[DFT (LDA)] SnPtO4 (P2/m, #10), neutral tin-on-platinum antisite, 24 atoms per supercell: calculated largest energy gap near the Fermi level = 0.641 eV, calculated energy separation between the highest filled and lowest empty states = 0.641 eV
[DFT-r2SCAN] Ti2TaSi6 (C222), V substituting for Ta, 1 in 4: DOS within ~0.4 eV of E_F = 0.307 states/eV per atom
[DFT-r2SCAN] MnAu2Al (P4/mmm, #123) (remark: not the ground state): DOS within ~0.4 eV of E_F = 0.380 states/eV per atom, degree of spin polarisation around E_F = -24.70 %, max. atomic spin moment m_s = 4.244 μ_B
[DFT-PBEsol] CrAsTe(001) slab (P213, #198), 9.4-Å-thick slab: E_surf = 0.82 J m-2
[DFT-PBEsol] UMoB4 (Cmmm, #65): DOS within ~0.4 eV of E_F = 0.816 states/eV per atom, max. atomic spin moment m_s = 0.001 μ_B, degree of spin polarisation around E_F = 2.38 %
[vdW-DF-cx] Cd4Zn4Se7Te (Pmm2): calculated largest energy gap near the Fermi level = 0.715 eV, calculated energy separation between the highest filled and lowest empty states = 0.715 eV
[DFT-PBEsol] La2MnZnN (P4/mmm, #123), neutral lanthanum monovacancy, supercell size: 30 atoms, reference: pure elements: formation energy = 3.38 eV
[r2SCAN+SOC] Ta2W3(0001) slab (R-3m, #166), 13.9-Å-thick slab: E_vac − E_F = 4.01 eV
[r2SCAN+D3(BJ)] copper(II) tetracyanoborate (C2/m, #12), two-dimensional crystal, 2-layer-thick film: EA = 7.55 eV
[r2SCAN+D3(BJ)] SbBO3, phosphorus atom occupying an antimony lattice site in a sheet, 1/6 substitution (remark: doubtful): EA = 2.30 eV
[DFT-PBEsol] ScCuB(100) slab (Cmcm, #63), 3.4-Å-thick slab: E_vac − E_F = 3.51 eV
[DFT-r2SCAN] CuIn (P63/mmc, #194), neutral copper-on-indium antisite, 24 atoms per supercell: average outward displacement of the defect's nearest neighbors = -0.028 angstrom, displacement d_max of the most displaced host atom = 0.112 angstrom